Computed values

[r²SCAN] CuTaO₃ in R-3c: D_calc = 8.83 g/cm3, cohesive energy = 6.28 eV atom⁻¹